## Pt9CuAl2 [P4/mmm]
r2SCAN meta-GGA results
total DOS at the Fermi energy calculated with SOC: 0.95 per eV per atom
atomisation energy per atom including spin-orbit effects: 5.27 eV/atom